At the r2SCAN level, nickel cobalt selenide (NiCoSe2) in No. 164 shows a net moment of 0.25 μB/atom.
At the r2SCAN level, Ti3VAlSiC2 in No. 156 shows a net moment of 0.00 μB/atom.
At the r2SCAN+rVV10 level, SbAs3Se6 in No. 4 shows an energy of formation of -0.15 eV/atom.
According to r2SCAN, LiTlMgTe2 in Pmm2 has a volume of 30.6 Å³/atom.